Computed values

PBEsol gives the (110) surface of Co2Hf3Si4 (space group C2/m) (10.7 Å film) an electronic density of states near the Fermi level (within about 0.2 eV) of 0.632 states/eV per atom.
HISS gives trigonal Co$_{4}$WNb (space group P$\bar{3}$m1) an electronic density of states near the Fermi level (within about 0.4 eV) of 0.708 states/eV per atom.
vdW-DF-cx predicts that a (1 1 0)-oriented cubic InRh$_{2}$Fe surface (space group Fm$\bar{3}$m) (4.4 Å slab) (remark: doubtful: it includes the strain energy of another functional's geometry) has a surface energy σ of 1.8 J m-2.
HSE06 gives germanium-site silicon in tetragonal Fe$_{2}$ThGe$_{2}$ (space group I4/mmm) (1 out of 10) an electronic density of states near the Fermi level (within about 0.4 eV) of 0.390 states/eV per atom.
PET-MAD-S 1.6 (machine-learned potential) gives K2N2F (space group C2/m) an E$_{form}$ of -1.3 eV per atom.
PBEsol predicts that MgCd2HgTe4 (space group P3m1) has a volume of 34 Å^3/atom.
r²SCAN predicts that rhombohedral La$_{2}$CaP (space group R$\bar{3}$m) has a volume of 38 Å^3/atom.
r2SCAN+D3(BJ) predicts that tetragonal InZrSc (space group I4mm) has a volume of 23 Å^3/atom.